Calculated properties

| Compound | Space group | Functional | Excess enthalpy over a mechanical mixture of C2/m BaAs<sub>2</sub>P and C2/m BaSb<sub>2</sub>P [meV per atom] |
|---|---|---|---|
| BaSbAsP | Cm | SOGGA11 | 12.07 |